elpasolite (K₂NaAlF₆), -1% equibiaxial strain in (111) | PBE | energy relative to the unstrained cell 0.833 meV/atom | mean in-plane stress, positive in tension -0.942 GPa